## wurtzite CoO(0001) with 5.7 bridging OH per nm² (a model of cobalt's native oxide), reaction MoO2Cl2 → MoO2Cl* + Cl* at a full inhibitor layer of aniline (bound by aniline + OH* → C6H6N* + H2O; 3.6 per nm²), less one molecule per cell,, 1.40 nm² cell, gas at 10 Pa
transition-state theory on r2SCAN+rVV10 results
remark: not checked against measurements; from a constrained structure, not a true saddle; other bonds change too; the constraint may raise the top; with estimated vibrations
log10 of the rate constant of the reverse reaction in s⁻¹ at 400 °C: 4.6

## bare W(110) surface, reaction MoO2Cl2 → MoOCl2* + O* at a full inhibitor layer of ethanol (bound by EtOH → C2H5O* + ½ H2; 6.7 per nm²), less one molecule per cell,, 1.48 nm² supercell, gas pressure 10 Pa
transition-state theory on optB88-vdW//r2SCAN+rVV10 results
remark: not checked against measurements; from a constrained structure, not a true saddle; other bonds change too; the reference layer relaxed to a lower form; the top may be a constrained point on the way into the layer; the top of the way in, as none of the reaction's own was located; with estimated vibrations
log10 of the rate constant of the reverse reaction in s⁻¹ at 400 °C: -5.8

## bare Ru(101̄0) surface, reaction Ru(EtCp)2 → C14H17Ru* + H* (by C-H scission; Ru(EtCp)2 = bis(ethylcyclopentadienyl)ruthenium) at a full inhibitor layer of aniline (bound by aniline → C6H6N* + ½ H2; 3.3 per nm²), 0.92 nm² supercell, gas pressure 10 Pa
transition-state theory on r2SCAN+rVV10 results
remark: not checked against measurements; r2SCAN+rVV10's magnetism here may be an artefact; the inhibitors move aside, over an unknown barrier; with estimated vibrations
log10 of the rate constant of the reverse reaction in s⁻¹ at 250 °C: 9.3
log10 of the reaction probability per impingement at T = 250 °C: -15.3

## clean distorted cubic-phase TaN(100), reaction Ru(EtCp)(NC4H4) → Ru(EtCp)* + NC4H4* (Ru(EtCp)(NC4H4) = (ethylcyclopentadienyl)(pyrrolyl)ruthenium), 1.54 nm² supercell, gas pressure 10 Pa
transition-state theory on optB88-vdW//r2SCAN+rVV10 results
remark: r2SCAN+rVV10 missed its lab check on sticking probabilities; a higher saddle may lie on the way; a structure isn't fully relaxed; its electronic state is in doubt; the ideal slab's distortion is peculiar to this cell
log10 of the rate constant of the reverse reaction in s⁻¹ at 250 °C: 5.8

## bare Cu(100), reaction MoCl5 → MoCl4* + Cl* at a full inhibitor layer of (dimethylamino)trimethylsilane (bound by SiMe3(NMe2) → SiC5H14N* + ½ H2; 2.0 per nm²), 1.01 nm² cell, gas at 10 Pa
transition-state theory on r2SCAN+rVV10 results
remark: not checked against measurements; an unconfirmed saddle; with estimated vibrations
log10 of the rate constant of the reverse reaction in s⁻¹ at 400 °C: 7.3
log10 of the reaction probability per impingement at T = 400 °C: 0.0

## amorphous Si₃N₄ film surface with NH₂ and NH site densities of 4.3 and 4.3 nm⁻², respectively, reaction [C2H5S2]* + Ru(tmm)(CO)3 → [C2H5S2]Ru(tmm)(CO)2* + CO (Ru(tmm)(CO)3 = tricarbonyl(trimethylenemethane)ruthenium) at a full inhibitor layer of 1,2-ethanedithiol (bound by ethanedithiol + NH2* → C2H5S2* + NH3; 3.4 per nm²), less one molecule per cell,, 1.16 nm² supercell, gas pressure 10 Pa
transition-state theory on HSE06-D3(BJ)//r2SCAN+rVV10 results
remark: not checked against measurements; an unconfirmed saddle; its edge-sharing tetrahedra may be unusually reactive; one patch of a glass that a learned potential made; the reference layer relaxed to a lower form; the slab has a lower form; with estimated vibrations
log10 of the rate constant of the reverse reaction in s⁻¹ at 250 °C: 3.4
log10 of the reaction probability per impingement at T = 250 °C: -16.0

## bare Mo(110), reaction 2 SiC4H11O3* → Si2C4H13O6* + C4H9* at a full inhibitor layer of butyltrihydroxysilane (bound by Si(nBu)(OH)3 → SiC4H11O3* + ½ H2; 5.2 per nm²), 1.54 nm² cell
transition-state theory on rev-vdW-DF2//r2SCAN+rVV10 results
remark: r2SCAN+rVV10 missed its lab check on layers' densities and losses; from a constrained structure, not a true saddle; the products may lie far above their lowest places; with estimated vibrations
log10 of the rate constant of the reverse reaction in s⁻¹ at 250 °C: 9.8

## amorphous SiO₂ with 4.1 OH/nm², reaction O-H* + Cu(hfac)2 → O-Cu(hfac)* + Hhfac (Cu(hfac)2 = bis(hexafluoroacetylacetonato)copper) at a full inhibitor layer of (dimethylamino)trimethylsilane (bound by SiMe3(NMe2) + H* → SiC3H9* + C2H7N; 2.8 per nm²), 1.45 nm² supercell, gas pressure 10 Pa
transition-state theory on rev-vdW-DF2//r2SCAN+rVV10 results
remark: not checked against measurements; one patch of a glass that a learned potential made; the slab has a lower form; with estimated vibrations
log10 of the rate constant of the reverse reaction in s⁻¹ at 250 °C: 11.5
log10 of the reaction probability per impingement at T = 250 °C: -22.1